First-principles data

At the r²SCAN level, rhombohedral B2PSb in #160 (+4.5% biaxial strain in (11-20), no Poisson relaxation) shows a mean distance to the nearest neighbour of 2.084 Å, a shortest distance from P to its first shell of neighbours of 1.994 Å and a longest distance from P to its first shell of neighbours of 2.207 Å.